Calculated properties

Formula, Space group, System, Theory, Result, experiment
NbCoGa2, #123, -, PET-OMat-S (machine-learned potential), lowest zone-centre optic mode frequency (negative when imaginary) 126.3 cm^-1, -
Mg3Cu2In, #123, "(001) biaxial strain, ε = +0.75%", PET-MAD-S 1.6 (machine-learned potential), lowest zone-centre optic mode frequency (negative when imaginary) 69.22 cm^-1, -
TiMo, Imma, -, MACE-MPA-0 (machine-learned potential), lowest zone-centre optic mode frequency (negative when imaginary) 166.3 cm^-1, -
InSnF5, #71, -, SevenNet-0 (machine-learned potential), lowest zone-centre optic mode frequency (negative when imaginary) 43.76 cm^-1, -
PbGe8C, #160, -, r²SCAN, lowest zone-centre optic mode frequency (negative when imaginary) 32.25 cm^-1, -
AuZnIn, #216, -, DFT-LDA, lowest zone-centre optic mode frequency (negative when imaginary) 123.7 cm^-1, -
BaVNiP2, #119, "(110) biaxial strain, ε = -0.8%", GGA-PBEsol, lowest zone-centre optic mode frequency (negative when imaginary) 91.81 cm^-1, -
Ga4BAs5, #160, +1% [11-20] uniaxial strain, MACE-MPA-0 (machine-learned potential), lowest zone-centre optic mode frequency (negative when imaginary) 43.76 cm^-1, -
HgZn3S2Te2, #156, -, SevenNet-l3i5 (machine-learned potential), lowest zone-centre optic mode frequency (negative when imaginary) 21.72 cm^-1, -
Ag2CdVTe4, #121, -0.5% [001] uniaxial strain, GGA-PBEsol, lowest zone-centre optic mode frequency (negative when imaginary) 29.82 cm^-1, -
YAlO3, #26, -, PET-OMat-S (machine-learned potential), lowest zone-centre optic mode frequency (negative when imaginary) 113.9 cm^-1; Tr(κL)/3 at 300 K 6.977 W/(m·K); average κL at 300 K (isotopically pure) 6.980 W/(m·K), "YAlO3 (orthorhombic, Pnma): thermal conductivity = 11 W/(m K)"
CoPd3, #123, "(001) biaxial strain, ε = -2%", SOGGA, lowest zone-centre optic mode frequency (negative when imaginary) 114.8 cm^-1, -